Calculated properties

crystal, symmetry, case, method, result
Pt2Si, I4/mmm, "Sb substituting for Pt, 25% Sb", r²SCAN, unit-cell parameter a 4.034 Å; c 6.459 Å; average of the 10 shortest interatomic distances from the doping site 2.880 Å; per-atom volume change ΔV/V_0 13.44 %
TiRh7, No. 225, "Zr substituting for Ti, 1 in 4", HSE, ΔE_sub -0.23 eV